Q: What does r²SCAN give for inverse perovskite InSc$_{3}$N (remark: without LO-TO splitting)?
A: The highest Γ-point phonon frequency is 475 cm-1.